First-principles data

When Sc2Ni2Ge3 [Cmcm, orthorhombic] is calculated with DFT (r2SCAN), the modulus of rigidity is 77 GPa and the tensile modulus is 192 GPa. We ran DFT (r2SCAN) on LiHf2N3 [Cmcm, orthorhombic] and found that its modulus of rigidity is 63 GPa and its tensile modulus is 163 GPa. We ran DFT (r2SCAN) on HfNbC2 [R-3m] and found that its modulus of rigidity is 208 GPa and its tensile modulus is 500 GPa. When Ag2HgSnSe2S2 [C2, monoclinic] is calculated with r²SCAN+rVV10, the modulus of rigidity is 12 GPa and the tensile modulus is 33 GPa. When CdGa4As4Se [R3m] is calculated with r²SCAN+rVV10, the modulus of rigidity is 38 GPa and the tensile modulus is 97 GPa. We ran r²SCAN+rVV10 on Ba6ZrO8 [Fm-3m, cubic] and found that its modulus of rigidity is 43 GPa and its tensile modulus is 109 GPa. When TaNiAs [Pnma, orthorhombic] is calculated with DFT (r2SCAN), the modulus of rigidity is 75 GPa and the tensile modulus is 200 GPa. In the lab, TaN (P-62m) shows a Young's modulus of 575.65 GPa (ε, 293 K). We ran DFT (r2SCAN) on TaN [P-62m, hexagonal] and found that its modulus of rigidity is 199 GPa and its tensile modulus is 497 GPa. When La2GaGe2 [C2/m] is calculated with r²SCAN+rVV10, the modulus of rigidity is 44 GPa and the tensile modulus is 110 GPa. When Cu5Au3 [Cmmm] is calculated with DFT (r2SCAN), the modulus of rigidity is 41 GPa and the tensile modulus is 112 GPa. We ran r²SCAN+rVV10 on TeBrCl [P21/c, monoclinic] and found that its modulus of rigidity is 9 GPa and its tensile modulus is 21 GPa. When YbSn [P4/mmm, tetragonal] is calculated with r²SCAN+rVV10, the modulus of rigidity is 32 GPa and the tensile modulus is 80 GPa.